Calculated properties

unsupported 6-cation-layer ZrO₂ (100) slab cleaved from the antipolar Pbca phase, indices defined for lattice constants 10.1, 5.3, 5.1 Å, nothing adsorbed by LDA on r2SCAN+rVV10 geometries (remark: not checked against measurements) => surface energy (mean of both faces) 1.95 J/m2, energy relative to the bulk monoclinic (P21/c) phase 569.0 meV per cation, energy of the crystal that it was cut from relative to the bulk monoclinic (P21/c) phase 26.4 meV per cation, magnitude of the difference between its faces' vacuum levels 0.00 eV
CHCHCHCHCH adsorbed on Ni-terminated δ-Ni₂Si(100) (axes b < a < c) by rev-vdW-DF2 => net Bader charge on the adsorbate -0.64 e, work function change on adsorption (one adsorbate per 1.05 nm²) -0.46 eV, highest harmonic wavenumber of the adsorbate 3029 cm-1
amorphous In-Ga-Zn oxide (In:Ga:Zn = 1:3:6), metal with a share of the trapped electrons at an O vacancy holding one H (charge -1; with two electrons trapped on metals) by HSE06 ΔSCF on r2SCAN geometries (remark: not checked against measurements; a learned potential made the glass; most sites may ionize in a larger cell; some sites include a lasting rearrangement of the glass; most sites are probably less stable than at charge +1) => scatter (1σ) of the core-level Zn 2p binding-energy shift (over 9 sites where that is Zn) 0.35 eV
gas-phase dissociative attachment (e + PtCl₂(CO) → CO + PtCl₂⁻) by r2SCAN-D4//ωB97X-D3(BJ) (remark: not checked against measurements) => thermochemical threshold energy at 0 K -1.46 eV
Mo(CH₂CHCHCH₂)₃ + 3/2 NH₃ → Mo + 21/4 C₂H₄ + 3/2 HCN (solid Mo, all other species gaseous) by ωB97M-V with measured sublimation enthalpies (remark: this method missed its lab check) => reaction enthalpy at 298 K 1.51 eV
short-circuited metal-insulator-metal stack (metal: Rh(110), insulator: wurtzite AlN(0001)), t_FE = 8 cation layers, Rh (FCC) strained to match the FE, single domain, abrupt metal/FE interfaces by PBEsol with a finer k-mesh on r2SCAN+rVV10 geometries (remark: the same calculation in HSE06 missed its lab check) => electron barrier (interface that the polarization points away from) 3.03 eV, electron barrier (interface that the polarization points toward) 2.10 eV, hole barrier (interface that the polarization points away from) 1.15 eV, hole barrier (interface that the polarization points toward) 2.09 eV
amorphous In-Ga-Zn oxide (In:Ga:Zn = 2:3:1), O atom (neighbours Ga at 1.90 Å (which has 3 O), Ga at 1.96 Å (5 O), In at 2.13 Å (5 O); 2.66 Å from the defect) at an O vacancy holding two H (charge +1; as H2; the missing O was bonded to 1 In, 2 Ga and 1 Zn; nearest metals Ga at 2.1 Å, Ga at 2.3 Å, In at 2.4 Å, Zn at 2.8 Å and Ga at 3.4 Å) by LAK on r2SCAN geometries (remark: a learned potential made the glass; this form is never the stable one in HSE06) => net s spin on the atom (in its PAW sphere) 0.006 electrons, net p spin on the atom (in its PAW sphere) 0.052 electrons
wurtzite ZnO with Li on 25% of the cation sites and Al on 25% of the cation sites, stress-free, one quasi-random Zn24Li12Al12O48 cell, single domain by HSE06 hybrid DFT (remark: not checked against measurements) => elastic constant C11 173 GPa, elastic constant C12 79 GPa, elastic constant C13 73 GPa, elastic constant C33 175 GPa, elastic constant C44 47 GPa
reaction RuCp2* → Ru(Cp)* + (Cp)* on Ru(0001) precovered with 7.5 H per nm², surface cell area 1.59 nm² by r2SCAN+rVV10//rev-vdW-DF2 (remark: the same calculation in rev-vdW-DF2 missed its lab check on clean surfaces' barriers; DFT didn't follow the whole path; the clean surface's value is doubtful) => energy of the transition state less that on the clean surface, both relative to the gas 0.34 eV
Mn-for-W substitution in a freestanding 2H-phase WSe₂ monolayer by HSE06 hybrid DFT (remark: may be a broken-symmetry spin state; such sites, shapes and spins missed their lab check) => net spin moment (charge +1) 0.0 μB, net spin moment (charge 0) 1 μB, net spin moment (charge -1) 2 μB, net spin moment (charge -2) 3 μB
the gas-phase reaction Sn(OMe)4 → SnH(OMe)3 + HCHO by PBE0-D3(BJ) (remark: not checked against measurements) => reaction enthalpy at 298 K 107.4 kJ/mol, reaction entropy at 298 K and 1 bar 160 J/(mol K)
the aqueous equilibrium [Sr(H2O)9]²⁺ + C2H3O2⁻ ⇌ [Sr(C2H3O2)(H2O)8]⁺ + H2O, ligand, in any protonation state: acetate by PBE0-D3(BJ)/SMD//B3LYP-D4 with 12 explicit outer waters (remark: the same calculation in ωB97M-V/SMD missed its lab check; the method's mean absolute error on like measurements is 2.2 log units) => log10 of the binding constant at 25 °C 1.2